| crystal | symmetry | case | functional | result |
|---|---|---|---|---|
| Li2ThI6 | P-31c | (10-10) surface, slab: large | the study of adsorption in HSE06+D4 (starting from r2SCAN+rVV10's structures) | energy of adsorption of H<sub>2</sub>O from the D4-corrected HSE06 hybrid functional -0.87 eV |
| monoclinic nickel tungstate (NiWO<sub>4</sub>) | P2/c, no. 13 | (010) face | the study of adsorption in HSE06+D4 (starting from r2SCAN's structures) | energy of adsorption of H<sub>2</sub>O from the D4-corrected HSE06 hybrid functional -0.98 eV; energy of adsorption of NH<sub>3</sub> from the D4-corrected HSE06 hybrid functional -1.22 eV; H<sub>2</sub>O adsorption energy minus NH<sub>3</sub> adsorption energy using HSE06 with Grimme's D4 dispersion correction 0.24 eV |
| monoclinic KAgSc<sub>2</sub>V<sub>4</sub>O<sub>14</sub> (100) | P2<sub>1</sub>, no. 4 | slab: large | the study of adsorption in HSE06+D4 (starting from r2SCAN's structures) | energy of adsorption of H<sub>2</sub>O from the D4-corrected HSE06 hybrid functional -0.91 eV |